Computed values

wurtzite GaN [P63mc], Mn on Ga's site next to Sc on Ga's site, charge 0, spin 2, about Cs symmetry, nucleus: Sc with 4 N at 2.05 to 2.09 Å, part of the defect, 3.17 Å from the atom with the most spin; PBEsol on HSE06 geometries (remark: not checked against measurements); quadrupole coupling eQVzz/h of ⁴⁵Sc: -5.44 MHz
monoclinic HfO2 [P21/c], Sc on Hf's site next to interstitial H, charge +1, spin 1/2, about C1 symmetry, nucleus: Sc with 7 O at 2.10 to 2.27 Å and 1 H at 2.27 Å, part of the defect, 2.27 Å from the atom with the most spin; DD-PBE0 on HSE06 geometries (remark: not checked against measurements); quadrupole coupling eQVzz/h of ⁴⁵Sc: 10.5 MHz